TiVZn6 [P-6m2] by r2SCAN meta-GGA -> Zn–Zn nearest-neighbor distance 2.67 Å, NN Ti–Zn separation 2.69 Å, NN V–Zn separation 2.69 Å
Sr$_{2}$Ag$_{3}$AuZn$_{4}$ [P$\bar{4}$m2] by r2SCAN meta-GGA -> NN Ag–Zn separation 2.58 Å, NN Au–Zn separation 2.61 Å, NN Sr–Ag separation 3.39 Å
Y$_{6}$Mg$_{23}$Cu [Fm$\bar{3}$m] by r2SCAN meta-GGA -> NN Y–Cu separation 2.81 Å, Mg–Mg nearest-neighbor distance 2.92 Å
Pd$_{2}$Zn$_{3}$In [P6/mmm] by r2SCAN meta-GGA -> Zn–Zn nearest-neighbor distance 2.54 Å, NN Pd–Zn separation 2.62 Å, NN Pd–In separation 2.93 Å
Ba6Au3P [P21/c] by r2SCAN meta-GGA -> NN Ba–P separation 3.11 Å, NN Ba–Au separation 3.21 Å
Sc$_{5}$PtCu$_{4}$ [P4/mmm] by r2SCAN meta-GGA -> NN Sc–Cu separation 2.80 Å, NN Sc–Pt separation 2.82 Å
MgCoMn$_{3}$O$_{8}$ [C2/m] by r2SCAN+U -> NN Mn–O separation 1.89 Å, NN Co–O separation 1.92 Å, NN Mg–O separation 2.08 Å
NaGa(CO$_{3}$)$_{2}$ [R$\bar{3}$] by r2SCAN meta-GGA -> NN C–O separation 1.28 Å, NN Ga–O separation 1.98 Å, NN Na–O separation 2.38 Å
C$_{5}$H$_{5}$ClCuN$_{2}$O$_{3}$ [C2/c] by r2SCAN+rVV10 -> NN O–H separation 0.98 Å, NN C–H separation 1.08 Å, NN C–O separation 1.23 Å, NN C–N separation 1.33 Å, NN Cu–N separation 1.98 Å, NN Cu–Cl separation 2.23 Å
SrOsO4 [Pbcm] by r2SCAN meta-GGA -> NN Os–O separation 1.83 Å, NN Sr–O separation 2.49 Å
Pd$_{6}$Cu$_{5}$S [Immm] by r2SCAN meta-GGA -> NN Pd–S separation 2.46 Å, NN Pd–Cu separation 2.49 Å
Zr$_{2}$GaC MAX phase by r2SCAN meta-GGA -> NN Zr–C separation 2.30 Å, NN Zr–Ga separation 2.98 Å